{"compound": "bare (110) face of tungsten", "system": "tetraisopropoxohafnium adsorbed on a full inhibitor layer of acetic acid (bound by AcOH → C2H3O2* + ½ H2; 7.4 per nm²), at a gas pressure of 10 Pa, in a 1.48 nm² simulation cell", "method": "transition-state theory on r2SCAN+rVV10", "remark": "not checked against measurements; with estimated vibrations", "base-10 logarithm of the equilibrium fractional coverage of the intact adsorbate at 250 °C, without reactions": -8.2}
{"compound": "β-Ga2O3", "space_group": "C2/m", "system": "Be on Ga's site next to S on O's site, charge +3, at a 6-fold site of Ga and a 4-fold site of O, C1 but nearly Cs symmetry, local vibrational mode: the 2nd highest of 3, an asymmetric O-S-O stretch", "method": "RPBE at r2SCAN's lattice", "remark": "its lab check passed, but had no case like this; the structure may be metastable in r2SCAN", "harmonic wavenumber [cm⁻¹]": 865}
{"compound": "MoCl adsorbed on Si-terminated hexagonal MoSi2(10-11)", "method": "RPBE//rev-vdW-DF2", "remark": "the same calculation in rev-vdW-DF2 missed its lab check", "formation energy relative to Mo(s), HCl(g) and H₂(g) [eV]": -0.91}
{"compound": "diamond cubic silicon", "system": "Mg_Si defect, -2 charge state, Td symmetry", "method": "PBEsol at r2SCAN's lattice", "average Mg–Si bond length (4 bonds of the defect Mg, 64-site supercell, single k-point) [Å]": 2.486}
{"compound": "SiO₂/Si₀.₇₅Ge₀.₂₅(110) interface with the Si₀.₇₅Ge₀.₂₅ strained to Si", "system": "Si dangling bond (backed by three Si, a centre of the Pb family) near the interface, 0.7 Å into the Si0.75Ge0.25 from interface 2, total charge 0, reaction: Si-H → bare Si + H in a nearby bond", "method": "r²SCAN", "remark": "one path at one site in one model; only H's modes are counted; the same calculation in HSE06 missed its lab check", "ΔE_ZPE‡ (forward, H) [eV]": -0.068, "zero-point vibrational energy (ZPVE) correction to the forward barrier height, deuterium case [eV]": -0.048, "zero-point vibrational energy correction to the reverse activation barrier, ordinary hydrogen (¹H) [eV]": -0.055, "change in reverse barrier height due to zero-point energy, D case [eV]": -0.039, "zero-point vibrational energy (ZPVE) correction to the energy of reaction, with H [eV]": -0.013, "ΔE_ZPE (reaction, D) [eV]": -0.009}
{"compound": "gas-phase reaction YH3 + H2O → YH2(OH) + H2", "method": "ωB97M-V//PBE0-D3(BJ)", "remark": "not checked against measurements", "heat of reaction at 298 K (ΔH, negative if exothermic) [kJ/mol]": -188.2, "reaction Gibbs free energy at 298 K and 1 bar [kJ/mol]": -185, "reaction Gibbs free energy at 500 K and 1 bar [kJ/mol]": -183, "reaction Gibbs free energy at 700 K and 1 bar [kJ/mol]": -183}
{"compound": "Co-site S at the Σ11 symmetric tilt grain boundary with (113) boundary plane and [1-10] tilt axis in fluorite CoSi₂", "system": "area per solute atom of 0.94 nm²", "method": "r²SCAN", "remark": "not checked against measurements; the host has moments that may be an artifact; the fracture surfaces are metastable", "change in ideal work of separation per segregant atom, Rice-Wang thermodynamic model, segregant at its most favourable site on either fracture surface (negative if embrittling) [eV]": -2.12, "solute-induced change in work of separation, with the solute at its most stable site on either fracture surface [J m⁻²]": -0.36, "free surface segregation energy E_seg (bulk CoSi₂ substitutional reference, solute in its lowest-energy site on either fracture surface, exothermic negative) [eV]": -2.99}
{"compound": "HfO₂ on (001)-oriented Ge", "system": "Hf atom (bonded to 7 O at 2.06 to 2.23 Å; 5.6 Å into the amorphous HfO2 from the interface) in a stack", "method": "PBEsol ΔSCF on HSE06 geometries", "remark": "atoms' shifts narrowly missed their lab check; one small model of the interface; the frozen core made Hf's shifts 21% too large in test molecules", "EB − ⟨EB⟩ for Hf 4f (average taken inside the amorphous HfO₂) [eV]": 0.03, "initial-state (IS) term of the Hf 4f core-level shift (CLS) with the mean line inside the amorphous HfO₂ taken as zero [eV]": 0.05, "Hf 4f binding-energy shift due to final-state effects (reference: average line inside the amorphous HfO₂ film) [eV]": -0.02}
{"compound": "cation-deficient wurtzite Al₀.₇₅Sc₀.₂₅N with 2.08% of cation sites vacant to compensate O on 6.25% of anion sites", "system": "film orientation (0001), -2% biaxial strain, Al₃₅Sc₁₂N₄₅O₃ simulation cell, one quasi-random structure", "method": "r²SCAN", "remark": "the same calculation in HSE06 missed its lab check", "theoretical band gap (counting any defect levels) [eV]": 3.78}
{"compound": "zinc-blende silicon carbide", "system": "interstitial Ga diffusion, path: the lowest for long-range travel, charge +3", "method": "r²SCAN", "remark": "a rival form or path lies close; not checked against measurements", "ΔP_min, lowest principal value of the transition-state elastic dipole tensor less the orientational average of the ground-state one (P > 0 for expansion) [eV]": -6.1, "intermediate principal value of the saddle-point elastic dipole tensor relative to the orientation-averaged ground state (positive = expansive) [eV]": 7.1, "largest eigenvalue of ΔPij = Pij(saddle) − ⟨Pij(ground state)⟩ averaged over orientations (positive for lattice expansion) [eV]": 7.1}
{"compound": "non-crystalline InGaZnO₄", "system": "Ga atom (bonded to 4 O at 1.80 to 1.85 Å) (the higher in coupling of 2 such), defect-free, melt-quenched sample 5", "method": "LAK on r2SCAN geometries", "remark": "such values missed their lab check; a learned potential made the glass", "quadrupole interaction constant C_Q of the ⁷¹Ga nucleus [MHz]": 14.7}
{"compound": "wurtzite GaN with 12.5% Sr and 12.5% Ge on the cation sublattice", "system": "relaxed lattice parameters and positions (zero stress), one Ga₃₆Sr₆Ge₆N₄₈ SQS, no configurational averaging", "method": "LDA", "remark": "not checked against measurements", "electromechanical coupling coefficient k_t² [%]": 1.9}
{"compound": "β-Si3N4", "space_group": "P63/m", "system": "Mg on Si's site, neutral, 2 unpaired electrons, 1e20 defects/cm³", "method": "r2SCAN + T-matrix and Boltzmann transport", "remark": "this method missed its lab check; leaves out scattering by the defect's spin or reorientation; this method makes the pure crystal's conductivity far too high; the force constants are rough; sensitive to a small gap between the defect's levels", "avg. phonon-defect relaxation rate 1/τ_def (f = 2 THz) [ns⁻¹]": 3.3, "avg. phonon-defect relaxation rate 1/τ_def (f = 3 THz) [ns⁻¹]": 39, "avg. phonon-defect relaxation rate 1/τ_def (f = 4 THz) [ns⁻¹]": 56, "avg. phonon-defect relaxation rate 1/τ_def (f = 6 THz) [ns⁻¹]": 280, "avg. phonon-defect relaxation rate 1/τ_def (f = 8 THz) [ns⁻¹]": 220, "avg. phonon-defect relaxation rate 1/τ_def (f = 12 THz) [ns⁻¹]": 160}
{"compound": "amorphous In-Ga-Zn oxide (In:Ga:Zn = 2:3:1)", "system": "O atom (bonded to 1 In and 2 Ga; 2.85 Å from the defect) at interstitial H (charge -1; as H on metal; nearest metals Ga at 1.8 Å, In at 2.0 Å, Ga at 2.8 Å, Ga at 3.0 Å and Ga at 3.2 Å)", "method": "r²SCAN", "remark": "not checked against measurements; a learned potential made the glass; usually not the lowest form at this charge; without the cell's charged background, about 0.2 eV higher per unit of positive charge; with the core hole its sign may differ", "O 1s XPS binding energy shift (initial-state approximation) referenced to the mean of all O sites in the defect-free film [eV]": -0.45, "initial-state ΔBE(O 1s) vs. the same atom without the defect [eV]": 0.03}
{"compound": "Pca2₁ HfO₂ with Ga on 12.5% and Ta on 12.5% of the cation sites", "system": "relaxed lattice parameters and positions (zero stress), one Hf₂₄Ga₄Ta₄O₆₄ SQS, no configurational averaging", "method": "r2SCAN+rVV10", "remark": "not checked against measurements", "theoretical band gap (counting any defect levels) [eV]": 4.07}
{"compound": "cyclo[C(CH₂CH₃)CH₂CH₂CH₂CH]* → cyclo[C(CH₂CH₃)CH₂CH₂CHCH]* + H* on Ru(10-15)", "method": "rev-vdW-DF2", "remark": "not checked against measurements", "ΔE_rxn (species adsorbed separately) [eV]": -0.43}
{"compound": "magnesium cluster (n = 4) on a bare alpha-phase Al₂O₃(0001) substrate", "system": "most stable structure located, not reacted with the substrate", "method": "rev-vdW-DF2", "remark": "the same calculation in r2SCAN+rVV10 missed its lab check; the flat form isn't level", "energy gain per atom on clustering of isolated adatoms (positive if clustering is favourable) [eV]": 0.20, "dissociation energy for loss of one atom as an isolated adatom [eV]": -0.08, "E_form per atom (vs. bulk metal) [eV]": -0.06, "mean adsorption energy per atom relative to free atoms (positive = exothermic) [eV]": 1.43, "fragmentation energy into adsorbed clusters of 2 and 2 atoms [eV]": 1.08}
{"compound": "freestanding (001)-oriented HfO₂ thin film 2 cation layers thick, cut from the ferroelectric orthorhombic Pca2_1 phase", "system": "bulk polarization along c, pristine surfaces, named by the polarization of the unrelaxed slab", "method": "PBEsol on r2SCAN+rVV10 geometries", "remark": "not checked against measurements", "energy of the uncleaved crystal above the bulk monoclinic phase (space group P21/c) [meV per cation]": 60.0}
{"compound": "the intermediate in the aqueous oxidation of the Si-Ge bond of SiH3-GeH3 (a cluster model of SiGe) by H2O2", "system": "3 further explicit waters, etchant at 1 mol/L, multistep oxidation; at this point: adduct", "method": "ωB97M-V/SMD//B3LYP-D4", "WBI of the Si–Ge bond to the leaving group": 0.94, "charge of the central Si in Knizia's intrinsic atomic orbital scheme [e]": 0.54, "leaving-germanium IAO charge [e]": 0.16, "Wiberg bond order (WBO) of the new silicon–oxygen bond": 0.27}
{"compound": "amorphous phase of In-Ga-Zn-O with 1:4:1 cation stoichiometry", "system": "Ga atom (bonded to 4 O; 3.89 Å from the defect) at interstitial H (charge -1; as H on metal; nearest metals Ga at 1.6 Å, Ga at 1.7 Å, Ga at 2.9 Å, Ga at 3.1 Å and Ga at 3.2 Å)", "method": "LAK on r2SCAN geometries", "remark": "such values missed their lab check; a learned potential made the glass; usually not the lowest form at this charge", "quadrupole interaction constant C_Q of the ⁷¹Ga nucleus [MHz]": -17.4}
{"compound": "amorphous phase of In-Ga-Zn-O with 1:3:6 cation stoichiometry", "system": "Zn atom (bonded to 5 O; 3.56 Å from the defect) at an O vacancy holding one H (charge +1; as H on metal; the missing O was bonded to 1 In, 1 Ga and 2 Zn; nearest metals Ga at 1.9 Å, Zn at 2.0 Å, Zn at 2.4 Å, In at 2.8 Å and Zn at 3.6 Å)", "method": "HSE06 on r2SCAN geometries", "remark": "such values missed their lab check; a learned potential made the glass", "zinc-67 quadrupolar coupling C_Q [MHz]": -14.2}
{"compound": "bare (0001) face of cobalt", "system": "bis(ethylcyclopentadienyl)ruthenium adsorbed on a full inhibitor layer of (dimethylamino)trimethylsilane (bound by SiMe3(NMe2) → SiC5H14N* + ½ H2; 2.0 per nm²), 1.47 nm² supercell", "method": "r2SCAN+rVV10", "remark": "not checked against measurements", "E_ads of the molecule (negative = bound) [eV]": -0.89}
{"compound": "polar orthorhombic (Pca21) ZrO2 with Ca on 3.12% of the cation sites and compensating vacancies on 1.56% of the O sites", "system": "clamped to the polar phase's (001) plane at +2% biaxial strain, in its own lowest orientation, one quasi-random Zr31CaO63 cell", "method": "r²SCAN", "remark": "not checked against measurements", "pseudocubic short-axis length [Å]": 5.022, "median of the three pseudocubic lattice parameters [Å]": 5.177, "longest pseudocubic lattice constant [Å]": 5.394}
{"compound": "Y substituting for Hf in free-standing monolayer 1T-HfS₂", "method": "HSE06", "favoured charge state q for EF in the middle of the gap [e]": -1, "upper limit of the stable charge-state range [e]": 1, "minimum stable charge state [e]": -1}
{"compound": "cubic magnesia", "space_group": "Fm-3m, cubic", "system": "Oᵢ defect, lowest-energy configuration for each charge state", "method": "HSE06", "remark": "not checked against measurements", "ΔEf (q = 0) at a hydrostatic volume change ΔV/V0 = -1.5% [meV]": 219, "ΔEf (q = 0) at a hydrostatic volume change ΔV/V0 = +1.5% [meV]": -211, "formation energy relative to the unstrained crystal at -2% biaxial strain in the (001) plane, most stable orientation, defect charge 0 [meV]": 388, "formation energy relative to the unstrained crystal at +2% biaxial strain in the (001) plane, most stable orientation, defect charge 0 [meV]": -383, "formation enthalpy change of the defect in charge state 0 with uniaxial loading along [110] to -1% strain, preferred orientation [meV]": 56, "formation enthalpy change of the defect in charge state 0 with uniaxial loading along [110] to +1% strain, preferred orientation [meV]": -128}
{"compound": "cubic TaN(100) + 1.3 O/nm² (adsorbed on the bare surface)", "system": "0.77 nm² surface cell", "method": "r2SCAN+rVV10", "remark": "a rebuilt layer, which a real surface needn't reach; from a provisional projection; the starting surface has a lower form", "mean ICOHP of the intact Ta–N back bonds before modification, for surface Ta bonded to 1 O of the added atoms [eV]": -3.91, "post-modification mean ICOHP of surviving back bonds to N at surface Ta bonded to 1 added O [eV]": -3.93}
{"compound": "an isolated pair of neutral K and Os atoms", "system": "lowest electronic state found, relative to the separate atoms", "method": "scalar-relativistic Hartree-Fock", "remark": "not checked against measurements", "interatomic potential energy U(r) at r = 0.3 Å [eV]": 8288.5, "interatomic potential energy U(r) at r = 0.35 Å [eV]": 5550.4, "interatomic potential energy U(r) at r = 0.4 Å [eV]": 3826.4, "interatomic potential energy U(r) at r = 0.45 Å [eV]": 2690.4, "interatomic potential energy U(r) at r = 0.5 Å [eV]": 1938.2, "interatomic potential energy U(r) at r = 0.6 Å [eV]": 1078.4}
{"compound": "As2Se3", "space_group": "C2/m", "system": "interstitial Cl", "method": "r2SCAN+rVV10", "dNN(Cl–Se) at q = +1 [Å]": 2.33, "dNN(Cl–Se) at q = -1 [Å]": 2.75}
{"compound": "SiCl3N(CH3)2 adsorbed on Si-terminated TiSi(210) (axes b < c < a)", "method": "rev-vdW-DF2", "d(Cl_ads–Ti_surf), shortest [Å]": 2.67, "longest C-N bond length in the adsorbate [Å]": 1.46, "intra-adsorbate N–Si bond length [Å]": 1.69, "longest Si-Cl bond length in the adsorbate [Å]": 2.11}
{"compound": "fluorinated wurtzite ZnO(10-10), with 11.9 F per nm²", "system": "ligand transfer F* + CCl4 → Cl* + CFCl3, which hands Cl to a top Zn atom (originally bonded to 4 F and 1 O), 1.34 nm² cell", "method": "r2SCAN+rVV10", "remark": "the product has a lower form; the surface is metastable, as it has a lower form", "bond distance of the new Cl–Zn bond in the final state [Å]": 2.35}
{"compound": "elementary step CH₃C(N)NCH(CH₂)CH₂* → CH₃C(N)NCH(CH)CH₂* + H* at the Al/Co-terminated (110) surface of CoAl", "method": "rev-vdW-DF2", "remark": "this method missed its lab check", "Ea from the adsorbed reactant [eV]": 0.47}
{"compound": "the gas-phase dissociative ionization e⁻ + TiCl(NH3) → Ti(NH3)⁺ + Cl + 2 e⁻", "method": "B2GP-PLYP-D3(BJ)//ωB97X-D3(BJ)", "remark": "not checked against measurements; a ground state's spin is unsure", "thermochemical threshold at 0 K [eV]": 10.06}